First-principles data

an O vacancy near the interface of Al2O3 on In-terminated InAs(001), 4.5 Å into the amorphous Al2O3 from interface 2, the lower cation-terminated (001) face of InAs against Al2O3, at a site bonded to 3 Al
functional: TASK
remark: one site in one model; one charge is only metastable; includes a wider rearrangement of the stack; a nearby site is lower; a lower state of another sort isn't counted; a lower structure may be missing; the same calculation in HSE06 missed its lab check
Fermi level position above the InAs VBM where the stable charge state changes between +2 and +1: 2.93 eV
Fermi level position above the InAs VBM where the stable charge state changes between +2 and 0: 1.69 eV